Calculated properties

DD-r2SCANH with spin-orbit coupling gives TlYTe2 (R-3m) a DD-r²SCANH direct–fundamental gap difference Eg,dir − Eg of 0.78 eV.